First-principles data

With PET-OMat-S (machine-learned potential), we obtain for a neutral Co vacancy (site 3 of 3) in Nb2WCo9 in R3m (36-atom cell, from the pure elements) a defect formation energy of 1.90 eV.
Calculations on the (11-20) surface of LuCuSi in P63/mmc (4.1 Å film) with HSE06 hybrid DFT yield an ionization potential of 4.18 eV.
Calculations on the Cd$_{Pd}$ defect in PdCoY$_2$C in P4/mmm, tetragonal (substituted fraction x = 1/6) with r2SCAN+rVV10 yield a substitution energy of 0.83 eV.
Calculations on Ir$_3$Nb in P6$_3$/mmc, hexagonal with rev-vdW-DF2 (remark: doubtful: it includes the strain energy of another functional's geometry) yield an energy of formation of -0.61 eV per atom.
With HSE06 hybrid DFT, we obtain for ZnHg$_2$Te$_3$ in Cc, monoclinic a computed smallest direct gap of 0.575 eV.
With r2SCAN meta-GGA, we obtain for Ga$_4$PtIr$_3$ in P4/mmm, tetragonal a lattice constant a of 2.902 Å, a lattice constant c of 13.43 Å, a density of 15.43 g/cm³, a mean distance to the nearest neighbour of 2.634 Å and a shortest distance between two atoms of 2.618 Å.
With r2SCAN meta-GGA, we obtain for AlNiRuNb in F-43m, cubic a density of states within about 0.2 eV of the Fermi level of 0.927 states/eV per atom and a mean Fermi velocity of 2.958 10⁵ m/s.
Calculations on TaMnNiRh5 in Pmmm with MACE-MPA-0 (machine-learned potential) yield an energy of formation of -0.34 eV per atom.
With HSE06 hybrid DFT, we obtain for Ga$_2$Y$_8$InMg$_5$ in Cmmm, orthorhombic (closely spaced dopants) (remark: doubtful: it includes the strain energy of another functional's geometry) an interaction energy of the pair (negative for attraction) of 0.145 eV.
Calculations on the (11-20) surface of LiO in P-6m2 (4.7 Å film) with DFT (PBEsol) yield a surface energy of 1.02 J/m².
Calculations on La$_2$MgCa in P4/mmm, tetragonal with DFT (PBEsol) yield a lowest optical phonon at the zone centre (negative if imaginary) of 70.95 cm⁻¹.
With PET-OMat-S (machine-learned potential), we obtain for the La$_{Y}^{0}$ defect in Ga$_4$YLa$_3$ in P4/mmm, tetragonal (32 atoms per supercell, pure elements as reference) a defect formation energy of 0.12 eV.